Au2Pb2BiSb in P-4m2 | RPA@r²SCAN | energy of mixing from AuPbSb and AuPbBi in the F-43m structure: -5.853 meV/atom